DFT results

Formula & Symmetry & System & Functional & Result \\
\hline
As10Te3 & #166 & at 3 GPa & r2SCAN+D3(BJ) & DOS near EF (about ±0.4 eV) 0.204 states/eV per atom \\
AgAuGa2Se8 & P-1 & - & r2SCAN+SOC & DOS near EF (about ±0.4 eV) 0.351 states/eV per atom \\
ZrTiIr4Cu2 & #123 & +1% biaxial strain in the (100) plane & r2SCAN & DOS near EF (about ±0.4 eV) 0.714 states/eV per atom; energy relative to the unstrained structure 2.761 meV per atom; mean in-plane stress σ∥ (positive = tensile) 3.227 GPa \\
copper cadmium tin selenide & #40 & - & TASK & DOS near EF (about ±0.4 eV) 0.322 states/eV per atom \\